{"formula": "Al₃Ir", "sg": "P6₃/mmc", "case": "isolated 1.16 nm thick (0001) slab, 9-layer slab, Al-terminated on both sides, surface layer 1.32 Å above the next Al/Ir layer before relaxation", "xc": "r2SCAN meta-GGA", "remark": "magnetic here, unlike the bulk, perhaps spuriously", "density of states at the Fermi level [states/(eV atom)]": 0.201}
{"formula": "Si₂₂C₂₂O₃₃H₆₆ model of organosilicate glass (SiCOH) with a methyl-to-silicon ratio of 1", "case": "reaction Si-CH3 + H2S → Si-SH + CH4 of one molecule with one Si-CH3 bond, for one 1.84 Å Si–C bond selected for low transition-state energy, attacked Si coordinated by 3 O and 1 C, leaving C by 3 H and 1 Si, at 111°, 111° and 112° to the breaking bond", "xc": "transition-state theory on r2SCAN+rVV10", "remark": "not checked against measurements; the glass is a bond-switching model; no tunnelling or back reaction", "log10 of the prefactor in s⁻¹ (including the zero-point term, 900 °C)": 11.5}
{"formula": "second transition state in the aqueous cleavage of the Si-O bond of Si(NH2)2(OH)-OSiH3 (a cluster model of silicon oxynitride) by HF with H3PO4", "case": "3 further explicit waters, etchant at 1 mol/L, its parts already together, associative path; at this point: H transfer", "xc": "ωB97M-V/SMD//B3LYP-D4", "Si-O Wiberg bond order (bond to the leaving group)": 0.71, "intrinsic atomic orbital charge on the central Si [e]": 1.88, "intrinsic atomic orbital charge on the leaving O [e]": -1.02}
{"formula": "titanium diboride (TiB₂)", "sg": "P6/mmm", "case": "Ga interstitial migration", "xc": "optB86b-vdW on r2SCAN geometries", "remark": "not checked against measurements; may not be converged with the cell's size", "solution energy at the highest saddle (against bulk Ga) [eV]": 11.92}
{"formula": "α-Al2O3", "sg": "R-3c", "case": "Be on Al's site, net spin 1 μB at charge 0 and 0 μB at charge -1", "xc": "r2SCAN meta-GGA", "remark": "from an extrapolated curve; such barriers missed their lab check, and real ones can be far lower", "classical capture barrier from the configuration-coordinate curves (hole capture at charge -1) [eV]": 0.02, "Marcus capture barrier (hole capture at charge -1) [eV]": 0.05}
{"formula": "[Te(C₄H₃O₆)(OH)₄]⁻ = [Te(C₄H₂O₆)(OH)₄]²⁻ + H⁺ (aqueous)", "case": "ligand, in any protonation state: L-tartrate", "xc": "r2SCAN-D4/SMD//B3LYP-D4 with no outer waters and a literature proton hydration energy", "remark": "the same calculation in ωB97M-V/SMD missed its lab check; the method's mean absolute error on like measurements is 4.0 log units", "pKa at 25 °C": 2.7}
{"formula": "cobalt (Co)", "sg": "Fm3̄m", "case": "Ag solute atom at the (111) surface, surface: vicinal (332) (unreconstructed), step: B (close-packed, triangular microfacet), terrace width: 11.3 Å, line density: 1 Ag/7.3 Å of step, site: substitutional Ag_Co (top layer, step foot)", "xc": "r2SCAN+rVV10 on rescaled PBEsol geometries", "magnetic moment of Ag [μB]": 0.0}
{"formula": "amorphous In2O3", "case": "O atom (bonded to 4 In; 2.93 Å from the defect) at an O vacancy with one H 2.6 Å away (charge -1; as H on metal; the missing O was bonded to 4 In; the metals nearest to the vacant site are In at 1.8 Å, In at 2.1 Å, In at 2.3 Å, In at 3.0 Å and In at 3.9 Å)", "xc": "LAK on r2SCAN geometries", "remark": "such values missed their lab check; a learned potential made the glass; it may ionize in a larger cell; metals trap two of the electrons, and in HSE06 such forms are almost never as stable as charge +1", "quadrupole coupling C_Q of ¹⁷O [MHz]": 2.93}
{"formula": "WSi2", "sg": "I4/mmm", "case": "P migration by the interstitial mechanism, on the way P takes a site of Si and pushes that atom out, in the fastest direction, along [001], under 1 bar of P2, as if the solution stayed dilute and no compound formed", "xc": "PBEsol + harmonic transition-state theory on rescaled r2SCAN geometries and vibrations", "remark": "not checked against measurements; reaching this path from the most stable site may cost more", "log10 of the permeability in atoms/(m s) (100 °C)": -67.3, "log10 of the permeability in atoms/(m s) (400 °C)": -29.2, "log10 of the permeability in atoms/(m s) (800 °C)": -11.4}
{"formula": "Ti at the Σ5 (210)[001] symmetric tilt boundary in body-centred cubic W", "case": "segregant areal density 1.11 nm^-2", "xc": "RPBE", "remark": "the same calculation in r2SCAN missed its lab check", "segregation energy from its most stable site in bulk W (negative if bound) (most stable site) [eV]": -0.06}
{"formula": "hydroxylated β-Ga₂O₃(010) surface with 5.8 terminal and 5.8 bridging OH groups per nm²", "case": "F atom (in F5W; bonded to W; accepting an H bond from O; one of 4 alike) of the adsorbed product of the step O-H* + WF6 → O-WF5* + HF, adsorbed at an areal density of 0.73/nm²", "xc": "HSE06 ΔSCF on r2SCAN+rVV10 geometries", "remark": "not checked against measurements; the product may have lower forms", "core-level F 1s binding-energy shift (relative to F bonded to W in gaseous WF6) [eV]": -2.37}
{"formula": "cubic BAs", "sg": "F-43m", "case": "Be on B's site next to a vacancy of As, in its lowest form at each charge", "xc": "r2SCAN meta-GGA", "remark": "not checked against measurements", "lowest principal value of the elastic dipole (positive if it expands the crystal) (charge 0) [eV]": -6.8, "middle principal value of the elastic dipole (positive if it expands the crystal) (charge 0) [eV]": 0.7, "highest principal value of the elastic dipole (positive if it expands the crystal) (charge 0) [eV]": 0.7}
{"formula": "indium gallium zinc oxide (ZnInGaO₄)", "sg": "R3m", "case": "Rh-on-In substitution, ordered structure, neutral defects, concentration 1 × 10²⁰ cm⁻³, directionally averaged", "xc": "r2SCAN + T-matrix and Boltzmann transport", "remark": "this method missed its lab check; the real, disordered material conducts heat much less well", "lattice thermal conductivity at 300 K (free paths limited by boundaries to 20 nm) [W/(m K)]": 5.47, "lattice thermal conductivity at 300 K (free paths limited by boundaries to 100 nm) [W/(m K)]": 9.73, "lattice thermal conductivity at 300 K (free paths limited by boundaries to 1000 nm) [W/(m K)]": 16.4}
{"formula": "amorphous MgSiO3", "case": "one Kr atom", "xc": "transition-state theory on rev-vdW-DF2 on r2SCAN+rVV10 geometries", "remark": "not checked against measurements; a learned potential made the glass; uncertain by an order of magnitude or more; a real film may be far more permeable; in some cells a lower path may be missing, or counted from a lower form of the glass, or one of the path's saddles is unconfirmed, so the barrier may be too low", "log10 of the permeability in mol/(m s Pa) (dilute gas, 25 °C, median over 5 cells)": -87.9, "log10 of the permeability in mol/(m s Pa) (dilute gas, 200 °C, median over 5 cells)": -60.7, "log10 of the permeability in mol/(m s Pa) (dilute gas, 400 °C, median over 5 cells)": -46.9, "log10 of the permeability in mol/(m s Pa) (dilute gas, 900 °C, median over 5 cells)": -33.0}
{"formula": "pristine m-WO₃(001) after substitution of S for 2.8 O/nm²", "case": "reaction O(surface) + H2S(g) → S(surface) + H2O(g), 1.08 nm² slab cell", "xc": "rev-vdW-DF2//r2SCAN+rVV10", "remark": "not checked against measurements", "mean reaction energy (from zero up to this coverage) [eV]": 0.09, "mean reaction energy (from 1.8 per nm² up to this coverage) [eV]": 0.09}
{"formula": "beta-silicon nitride", "case": "Ta in an interstitial position, μ_tot(q = +1) = 2 μB, μ_tot(q = 0) = 1 μB", "xc": "HISS", "remark": "such barriers missed their lab check, and real ones can be far lower", "classical capture barrier from the configuration-coordinate curves (electron capture at charge +1) [eV]": 1.17, "Marcus capture barrier (electron capture at charge +1) [eV]": 0.87}